| crystal | symmetry | system | functional | result | measured |
|---|---|---|---|---|---|
| AlSi₈S | P3̄m1, no. 164 | temperature: 300 | r2SCAN+rVV10 | lattice thermal conductivity along the c axis at 300 K (BTE, r2SCAN) 4.34 W/m·K | - |
| BiMgO3 | R3 | - | Boltzmann equation in r2SCAN | r2SCAN BTE coherent share of κ_lat at 300 K 11.81 %; anisotropy factor κ_lat(max)/κ_lat(min) at T = 300 K from the BTE with the r2SCAN meta-GGA 1.03; lattice thermal conductivity along the least conductive direction at 300 K (BTE, r2SCAN) 3.50 W/m·K; average phonon linewidth-to-frequency ratio at 300 K from the Boltzmann transport equation with r2SCAN 3.07 %; κ_l,avg at T = 300 K (r²SCAN) 3.54 W/m·K | - |
| SrTa2Si4O14 | Pc | - | DFT-HSE06 | theoretical smallest direct band-gap energy E_g,dir 5.73 eV | - |
| radium lutetium tantalum oxide (Ra₂LuTaO₆) | R3̄m, no. 166 | - | PBE0 | mean atomic volume 15 A^3/atom | - |
| Zr₄CN₃ | P3̄m1, no. 164 | (011̄2)-oriented surface | DFT-r2SCAN | surface energy γ 2.2 J/m^2 | - |
| PZT 75/25 | Pm, no. 6 | (021)-oriented surface | DFT-r2SCAN | surface energy γ 1.0 J/m^2 | - |
| Mg₂Cu₃Zn intermetallic | P6₃/mmc, no. 194 | - | DFT-r2SCAN | ρ_ph(300 K) along the best-conducting direction (r2SCAN, SOC-corrected where applicable) 7.03 uOhm cm | - |
| lanthanum scandium oxide (LaSc₃O₆) | Ia3̄, no. 206 | temperature: 300 | Boltzmann equation in PET-MAD, on a structure that the potential relaxed and DFT didn't | wave-like tunneling fraction of κ_L at 300 K from the Boltzmann transport equation with a machine learning potential 54.93 %; proportion of heat-carrying phonon scattering due to 4-phonon interactions at 300 K (Peierls-Boltzmann equation, machine-learning force field) 6.1 %; cutoff MFP giving half of the total lattice thermal conductivity at 300 K by the BTE with a machine-learned force field 2.7 nm; lattice thermal conductivity along the a axis at 300 K from the Boltzmann transport equation with a machine learning interatomic potential 1.50 W/m·K; MLIP-BTE κ_l ∥ b at 300 K 1.50 W/m·K; c-axis κ_lat at 300 K from Boltzmann transport with a machine-learned force field 1.50 W/m·K | - |
| Rb2LiTaO4 | Pca21 | - | r2SCANh | net magnetic moment μ 0.0 μB/atom | - |
| cadmium tin phosphide chalcopyrite | - | temperature: 300 | Boltzmann equation in r2SCAN | κ_l,avg at T = 300 K (r²SCAN) 17.1 W/m·K; lattice thermal conductivity along the least conductive direction at 300 K (BTE, r2SCAN) 16.90 W/m·K; anisotropy factor κ_lat(max)/κ_lat(min) at T = 300 K from the BTE with the r2SCAN meta-GGA 1.04; average phonon linewidth-to-frequency ratio at 300 K from the Boltzmann transport equation with r2SCAN 0.48 %; r2SCAN BTE coherent share of κ_lat at 300 K 0.60 % | thermal conductivity 14 W/(m K) (chalcopyrite, 300 K) |
| Li₂HfPt₂Au intermetallic | P4/mmm, no. 123 | (110)-oriented surface | DFT-r2SCAN | surface energy γ 1.2 J/m^2 | - |
| SrBi₄Si₃O₁₃ | P6₃, no. 173 | - | DFT-r2SCAN | bulk modulus B_0 77 GPa | - |